r²SCAN+rVV10 gives a surface Cu atom (bonded to 9 Cu, and to Si of the adsorbate; 0.1 Å above the adsorbate-free surface's top heavy atom) beside reacted Si2Cl6 (split into Cl5Si2 (on Cu) and Cl (on Cu)) on Cu(111) (clean surface) (coverage 1.14 per nm²) (remark: other products may be lower) a shortest bond length Cu-Cu of 2.49 Å, a longest bond length Cu-Cu of 2.57 Å and a bond length Cu-Si (to the adsorbate) of 2.74 Å.